When Hf5Sn7O24 (space group P2) is calculated with r2SCAN+rVV10, the ΔHf is -2.72 eV atom⁻¹.

We ran r²SCAN on TiCoCu2 (space group Pmmn) and found that its ΔHf is -0.10 eV atom⁻¹.

We ran r²SCAN on Y₂Fe₃Si₆ (space group P-3m1, No. 164) and found that its ΔHf is -0.46 eV atom⁻¹.

When ScGaS3 (space group P31c) is calculated with r2SCAN+rVV10, the ΔHf is -1.49 eV atom⁻¹.

We ran HSE on Ba₂PbO₄ (space group Cmce, No. 64) and found that its ΔHf is -2.00 eV atom⁻¹.

We ran r2SCAN+rVV10 on Sn₃Ta₂NbSe₃S₃ (space group P6₃, No. 173) and found that its ΔHf is -0.74 eV atom⁻¹.

We ran r²SCAN on Hf₄As₈O₂₇ (space group P1, No. 1) and found that its ΔHf is -2.05 eV atom⁻¹.

We ran r2SCAN+U on Al₃VO₆ (space group P-1, No. 2) and found that its ΔHf is -3.15 eV atom⁻¹.